Au4InSn2Sb [Pmm2]
functional: HSE06
calculated band-gap energy: 0.0 eV

Ru2Pt2NiAl5 [P4/mmm], (110)-oriented surface, slab thickness = 8.6 Å
functional: HSE06
calculated band-gap energy: 0.0 eV

Nb4AlB [P4/mcc], (101)-oriented surface, slab thickness = 7.7 Å
functional: HSE06
calculated band-gap energy: 0.0 eV

ordered In0.25Ga0.75S [Cm]
functional: DD-RSH-CAM
calculated band-gap energy: 2.6 eV

KAuSe [Cmcm]
functional: optPBE-vdW
calculated band-gap energy: 1.8 eV

SrCaSnO4 [Cmcm]
functional: HSE06
calculated band-gap energy: 4.5 eV

2H-VSe2 [P63/mmc], two-dimensional (2D) nanosheet, 2 ML
functional: LDA
calculated band-gap energy: 0.0 eV

TiNbGe [P-62m], (10-10)-oriented surface, slab thickness = 11.9 Å
functional: r²SCAN+SOC
calculated band-gap energy: 0.0 eV

Sc3ZnAl3Si2 [P-62m], (10-10)-oriented surface, slab thickness = 11.6 Å
functional: HSE06
calculated band-gap energy: 0.0 eV

Sr2HgGe [Fm-3m], (110)-oriented surface, slab thickness = 13.6 Å
functional: HSE06
calculated band-gap energy: 0.0 eV

Hf2VC3 [P-3m1]
functional: GGA-PBEsol
calculated band-gap energy: 0.0 eV

NbSn2S6 [R-3]
functional: rVV10
calculated band-gap energy: 0.0 eV

BaMg2AuSi [I4mm], (100) surface, 9.1 Å film
functional: WC
calculated band-gap energy: 0.0 eV

Sc7TiMo2Al6 [C2]
functional: HSE06
calculated band-gap energy: 0.0 eV

Au3GeSb [P-1], (100) surface, 8.5 Å film
functional: HSE06
calculated band-gap energy: 0.0 eV

VRu3, film, in (111) orientation,, ~9 Å thick, outermost Ru replaced by Zn
functional: GGA-PBEsol
calculated band-gap energy: 0.0 eV